| formula | space group | system | functional | remark | WF [eV] |
|---|---|---|---|---|---|
| BaAg4As2 | P42/mnm | (001) surface, 10.7 Å film | DFT (r2SCAN) | - | 3.90 |
| B2NP (11-20) | R3m | 4.4 Å thin film | DFT (PBEsol) | - | 5.42 |
| Y2Ga2Se | R-3m | (11-20) surface, 4.1 Å film | DFT-LDA | - | 3.88 |
| Hf5Co4Pd (101) | P4/mmm | 9.2 Å thin film | hybrid DFT (HSE06) | - | 3.91 |
| Ag6Al (11-20) | R-3 | 11.3 Å thin film | DFT-LDA | - | 4.58 |
| TiPd3 (100) | I4/mmm | 9.7 Å thin film | DFT-LDA | - | 4.63 |
| Ba2RhNi2 | R-3m | (11-20) surface, 4.2 Å film | DFT (PBEsol) | - | 2.69 |
| HfMo2N3 (10-10) | P6_322 | 13.0 Å thin film | DFT (r2SCAN) | doubtful: the differences between the cells may be largely numerical noise or rounding | 3.39 |